Calculated properties

| compound | symmetry | functional | remark | mixing energy relative to CaS and CaTe in the Fm-3m structure [meV/atom] |
|---|---|---|---|---|
| Ca4Te3S | Pm-3m | revPBE | doubtful: it includes the strain energy of another functional's geometry | 74.41 |